First-principles data

## tetragonal Mg₄ZrAu₅ [P4/mmm, #123]
r2SCAN meta-GGA results
magnetic moment: 0.07 μB/atom

## monoclinic Na₂PuSnCl₈ [P2/m, #10]
r²SCAN+U results
magnetic moment: 0.00 μB/atom

## rhombohedral Mg₂Ni₃Rh [R3̄m, #166]
r2SCAN meta-GGA results
magnetic moment: 0.07 μB/atom

## monoclinic Gd₂Fe₁₂P₇ [Pm, #6]
r2SCAN meta-GGA results
magnetic moment: 0.45 μB/atom

## cubic NiCo₅Te₈ [F4̄3m, #216]
r2SCAN meta-GGA results
magnetic moment: 0.09 μB/atom

## rhombohedral Ti₃VFe₈ [R3m, #160]
r2SCAN meta-GGA results
magnetic moment: 1.03 μB/atom

## orthorhombic Y₂NbCo₂ [Immm, #71]
r2SCAN meta-GGA results
magnetic moment: 0.00 μB/atom

## tetragonal Rh₂VGe [I4/mmm, #139]
r2SCAN meta-GGA results
magnetic moment: 0.33 μB/atom

## orthorhombic iron(II) sulfite [Pnma, #62]
r²SCAN+U results
magnetic moment: 0.00 μB/atom

## monoclinic Ba₃Sr₂Ca₂ [C2/m, #12]
r2SCAN meta-GGA results
magnetic moment: 0.00 μB/atom

## monoclinic LiPtCl₄ [C2/c, #15]
r²SCAN+rVV10 results
magnetic moment: 0.00 μB/atom

## monoclinic Na₂NpSbTe₄ [P2/m, #10]
r²SCAN+rVV10 results
magnetic moment: 0.00 μB/atom

## monoclinic CrB₂O₄ [C2/c, #15]
r²SCAN+U results
magnetic moment: 0.00 μB/atom

## MnSeO4·5H2O [P-1]
r²SCAN+U+rVV10 results
magnetic moment: 0.24 μB/atom

## monoclinic CsTlMnCl₄ [P2₁/m, #11]
r²SCAN+U+rVV10 results
magnetic moment: 0.00 μB/atom

## tetragonal Zr₄FeAg [P4/mcc, #124]
r2SCAN meta-GGA results
magnetic moment: 0.00 μB/atom